- intermetallic SrLaGa8 [C2/m], biaxial ε_∥ = +0.5%, (001) plane: DFT (r2SCAN) density of states within about 0.2 eV of the Fermi energy 0.269 states/eV per atom
- CuCoRhF6 (copper cobalt rhodium fluoride) [P312]: r²SCANh max. atomic spin moment m_s 2.778 μB
- pyrochlore Ca2Ta2O7, +1% uniaxial deformation along [110]: DFT (r2SCAN) direction-averaged hole mass m_h (harmonic mean) 1.742 mₑ, energy relative to the unstrained structure 0.978 meV/atom, tension-positive uniaxial stress 2.652 GPa
- zinc-blende CdS [F-43m], +3% uniaxial strain along [110]: mBJ direction-averaged hole mass m_h (harmonic mean) 0.609 mₑ; vs lab value: unstrained CdS (P63mc): hole mass 0.8 m_e (300 K)
- RuPtP (ruthenium platinum phosphide) [F-43m]: DFT (r2SCAN) compression modulus 255 GPa
- intermetallic Hf4Pt3Pd [Pm]: SevenNet-0 (machine-learned potential) lowest zone-center optical phonon frequency (negative if imaginary) 37.72 cm^-1
- intermetallic TiWRu3Al3 [Pmm2]: RPA@r²SCAN E_f -0.28 eV/atom
- Ga4AlP2As3 [Imm2]: DFT (PBEsol) calculated band-gap energy 1.09 eV
- TiFeO3 [Pm-3m]: DFT (PBEsol) (remark: doubtful) calculated density 5.295 g/cc, average distance from each atom to its closest neighbor 1.962 angstrom, unit cell dimension a 3.623 angstrom, average of the 6 shortest interatomic distances from the Fe site 1.812 angstrom; vs lab value: TiFeO3 (R-3): density 4.72 g/cm³
- CrIr3 [P63/mmc], +0.75% uniaxial strain along [0001]: DFT (LDA) (remark: doubtful) volume per atom 13.2 Å3/atom
- Ga4NPAs2 [P-4m2]: DFT (r2SCAN) unit cell dimension a 3.779 angstrom, c lattice constant 10.55 angstrom, calculated density 5.218 g/cc, average distance from each atom to its closest neighbor 2.270 angstrom
- LaTaO4 [P-4m2]: WC calculated band-gap energy 1.99 eV